Computed values

According to PBEsol, Rb2SiCl6 (Fm-3m, No. 225) (remark: without LO-TO splitting) has a highest Γ-point phonon frequency of 414 1/cm.